Simulation summary

At the HSE level, Na2LiRh3O6 (C2/m) (remark: doubtful: it includes the strain energy of another functional's geometry) shows an energy of mixing from NaRhO2 and LiRhO2 in the R-3m structure of 14.93 meV/atom.